DFT results

* Al(CH3CH(CH2)CH3)Cl adsorbed on Al/Ir-terminated IrAl(110): rev-vdW-DF2 shortest adsorbate-to-substrate Al–Ir bond distance 2.55 angstrom, shortest bond between an Al atom of the adsorbate and an Al atom of the surface 2.85 angstrom, shortest adsorbate-to-substrate Cl–Al bond distance 2.51 angstrom, Al–C bond distance in the adsorbate 1.98 angstrom, length of the longest C-C bond within the adsorbed species 1.54 angstrom, Al–Cl bond distance in the adsorbate 2.28 angstrom
* wurtzite-type AlN with magnesium substituted on 16.7% and silicon on 16.7% of the cation sites, (0001) film, -2% biaxial strain, one Al32Mg8Si8N48 SQS: r2SCAN+rVV10 (remark: this method missed its lab check) ε∞ (E ⊥ c) 4.19, high-frequency dielectric constant parallel to the c axis 4.43
* stack of Si3N4 on GaN(1-100), interface (2): TASK (remark: one small model of the interface; the same calculation in HSE06 missed its lab check) VBO, GaN relative to a-Si3N4, E_v(GaN) − E_v(a-Si3N4) -1.08 eV, ΔE_C = E_C(a-Si3N4) − E_C(GaN) 2.49 eV
* Ti(HI)(NH)I2(a) → Ti(NH)I2(a) + HI(a), TiN(100), N/Ti termination: harmonic transition-state theory on rev-vdW-DF2 (remark: this method missed its lab check on barriers) log10 of the forward rate constant in s⁻¹ at 200 °C 11.9, log10 of the forward rate constant in s⁻¹ at 300 °C 12.0, log10 of the forward rate constant in s⁻¹ at 400 °C 12.0, lg(k_rev/s⁻¹) at 300 °C, site-normalised, unit coverages 12.2
* polar orthorhombic (Pca21) Hf0.5Zr0.5O2 with uncompensated vacancies on 3.12% of the O sites, stress-free, one quasi-random Hf16Zr16O62 cell, lowest unconstrained path found for polarization reversal in 32 formula units: DFT-PBEsol (remark: not checked against measurements; a path that begins at a vacancy wasn't tried) ΔE_sw (switching barrier) 51.2 meV per formula unit
* free-standing InSe monolayer with an Se adatom: r2SCAN+rVV10 + spin-orbit coupling (remark: the same atoms are lower as another defect; such values missed their lab check) (0/-) level relative to the valence band maximum 2.36 eV, (0/-) level's depth below the conduction band minimum -0.31 eV, Fermi-level position of the 0/-1 charge-state transition, with the vacuum level as zero -3.88 eV
* clean GaN (10-10), reaction SiH4(g) → SiH3* + H* (dissociative adsorption; SiH3 goes to the N atom and H to the Ga atom) at two top atoms that surface each other across a trough (bare Ga and bare N), 1.32 nm² surface cell: ωB97M-V//r2SCAN+rVV10 (remark: not checked against measurements) adsorption energy before reaction (negative if bound) -0.49 eV, ΔE_rxn from the separated reactants to the product -1.93 eV
* pair of neutral Si and Sb atoms in vacuum, energetically most favorable electronic state identified: scalar-relativistic r2SCAN HOMO eigenvalue at an interatomic distance of 2.2 Å -5.83 eV